Computed values

thermal ALD of ZrAl3 on the Al-terminated ZrAl3(110) surface of the D0₂₃ structure, with ZrF4, Al(CH3)2Cl and H2 as first, second and third reactants, doses: 10 Pa for 2 s then 100 Pa for 10 s then 100 Pa for 10 s, with 5 s purges by a mean-field microkinetic model on optB88-vdW//rev-vdW-DF2 (worse than guessing on published processes) (remark: this model missed its lab check; saturation is unsure, as dense layers rebuild the surface; growth, with solid C favoured; the amount may depend on the film's assumed reach; the co-reactant alone keeps depositing its own metal) -> net number of Al atoms deposited per unit area per cycle at 400 °C 0.71 atoms/nm², net number of Zr atoms deposited per unit area per cycle at 400 °C 0.24 atoms/nm²